Calculated properties

| compound | functional | strongest IR peak position [cm^-1] | absolute infrared intensity of the most intense band [km/mol] | total infrared intensity [km/mol] | maximum polar-mode LO frequency ωLO [cm^-1] |
|---|---|---|---|---|---|
| stannite Cu2HgGeS4 | r2SCAN meta-GGA | 351 | 715 | 2049 | 381 |